DFT results

- reaction [Ir(OH)(H₂O)₅]²⁺ ⇌ [Ir(OH)₂(H₂O)₄]⁺ + H⁺ in aqueous solution: ωB97M-V/SMD//B3LYP-D4 with no outer waters and a literature proton hydration energy (remark: this method missed its lab check; the method's mean absolute error on like measurements is 4.1 log units) negative base-10 logarithm of the acid dissociation constant at 25 °C 0.4, standard Gibbs free energy of reaction at 25 °C 2.3 kJ mol⁻¹